Computed values

crystal  space group  theory  density of states at the Fermi level [states/eV per atom]  mean Fermi velocity [10⁵ m/s]
TaIrAl₂  I4̄m2, No. 119  PBEsol  0.566  3.500